Computed values

crystal  space group  case  functional  calculated band gap [eV]
W2RuFe3  Ama2  -0.5% biaxial strain in the (010) plane  PBEsol  0.0
SnSiC2  P-6m2, no. 187  keeping the GeSiC2 lattice  rev-vdW-DF2  0.2
CaSrTi2O6  Amm2, no. 38  (001) plane strained biaxially by -2%  PBE  2.2
TiSiO4  Pmma, no. 51  (001) plane strained biaxially by +2.25%  HSE06  4.8